{"compound": "GdB3O6", "space_group": "R-3c", "method": "r²SCAN", "remark": "without LO-TO splitting", "maximum zone-center phonon frequency (no LO-TO splitting) [cm⁻¹]": 1466}
{"compound": "La2MoO6", "space_group": "I-42m", "method": "r2SCANh", "remark": "without LO-TO splitting", "maximum zone-center phonon frequency (no LO-TO splitting) [cm⁻¹]": 974}
{"compound": "CaSn3Te4", "space_group": "R3m", "method": "r2SCAN+rVV10", "remark": "without LO-TO splitting", "maximum zone-center phonon frequency (no LO-TO splitting) [cm⁻¹]": 172}
{"compound": "Rb2Sn4TeBr8", "space_group": "I4/m", "method": "HSEsol", "remark": "without LO-TO splitting", "maximum zone-center phonon frequency (no LO-TO splitting) [cm⁻¹]": 182}
{"compound": "Be2GaO2(BO3)", "space_group": "Imma", "method": "r²SCAN", "remark": "without LO-TO splitting", "maximum zone-center phonon frequency (no LO-TO splitting) [cm⁻¹]": 1333}
{"compound": "Hf7TiO16", "space_group": "P-4m2", "method": "r²SCAN", "remark": "without LO-TO splitting", "maximum zone-center phonon frequency (no LO-TO splitting) [cm⁻¹]": 757}
{"compound": "chalcopyrite BeSiAs2", "method": "r2SCANh", "remark": "without LO-TO splitting", "maximum zone-center phonon frequency (no LO-TO splitting) [cm⁻¹]": 561}
{"compound": "WMoO6", "space_group": "P-1", "method": "r2SCAN+U", "remark": "without LO-TO splitting", "maximum zone-center phonon frequency (no LO-TO splitting) [cm⁻¹]": 1052}
{"compound": "GaHf2TaO8", "space_group": "I-42m", "method": "r²SCAN", "remark": "without LO-TO splitting", "maximum zone-center phonon frequency (no LO-TO splitting) [cm⁻¹]": 758}
{"compound": "K2Hf3O6(O2)", "space_group": "P-1", "method": "r2SCAN0", "remark": "without LO-TO splitting", "maximum zone-center phonon frequency (no LO-TO splitting) [cm⁻¹]": 1004}
{"compound": "Cu2SnSiS4", "space_group": "P3_121", "method": "r2SCANh", "remark": "without LO-TO splitting", "maximum zone-center phonon frequency (no LO-TO splitting) [cm⁻¹]": 536}
{"compound": "BaSrSiO3(CN2)", "space_group": "R3c", "method": "PBE0", "remark": "without LO-TO splitting", "maximum zone-center phonon frequency (no LO-TO splitting) [cm⁻¹]": 2203}
{"compound": "CaZnTi2O6", "space_group": "P4_2mc", "method": "r2SCANh", "remark": "without LO-TO splitting", "maximum zone-center phonon frequency (no LO-TO splitting) [cm⁻¹]": 800}
{"compound": "CsAlO2", "space_group": "Cmce", "method": "r2SCAN0", "remark": "without LO-TO splitting", "maximum zone-center phonon frequency (no LO-TO splitting) [cm⁻¹]": 965}
{"compound": "Bi2Ti2O7", "space_group": "P32", "method": "r2SCANh", "remark": "without LO-TO splitting", "maximum zone-center phonon frequency (no LO-TO splitting) [cm⁻¹]": 810}
{"compound": "CrTi2V2O8", "space_group": "P1", "method": "r2SCAN+U", "remark": "without LO-TO splitting", "maximum zone-center phonon frequency (no LO-TO splitting) [cm⁻¹]": 721}
{"compound": "BaWNF5", "space_group": "Cm", "method": "HSE06", "remark": "without LO-TO splitting", "maximum zone-center phonon frequency (no LO-TO splitting) [cm⁻¹]": 1127}
{"compound": "SrSnSe2", "space_group": "R-3m", "method": "r²SCAN", "remark": "without LO-TO splitting", "maximum zone-center phonon frequency (no LO-TO splitting) [cm⁻¹]": 149}
{"compound": "Pb3Bi2Te6", "space_group": "Cmcm", "method": "r2SCAN+rVV10", "remark": "without LO-TO splitting", "maximum zone-center phonon frequency (no LO-TO splitting) [cm⁻¹]": 143}
{"compound": "FeV3O8", "space_group": "Amm2", "method": "r2SCAN+U", "remark": "without LO-TO splitting", "maximum zone-center phonon frequency (no LO-TO splitting) [cm⁻¹]": 857}
{"compound": "Sn3W2O9", "space_group": "C2", "method": "r2SCANh", "remark": "without LO-TO splitting", "maximum zone-center phonon frequency (no LO-TO splitting) [cm⁻¹]": 957}
{"compound": "Hf2ON2", "space_group": "P1", "method": "r²SCAN", "remark": "without LO-TO splitting", "maximum zone-center phonon frequency (no LO-TO splitting) [cm⁻¹]": 798}
{"compound": "HfNb4O8", "space_group": "P63/mmc", "method": "HSE06", "remark": "without LO-TO splitting", "maximum zone-center phonon frequency (no LO-TO splitting) [cm⁻¹]": 732}
{"compound": "Rb4LiSn8TeBr3Cl16", "space_group": "P1", "method": "HSEsol", "remark": "without LO-TO splitting", "maximum zone-center phonon frequency (no LO-TO splitting) [cm⁻¹]": 404}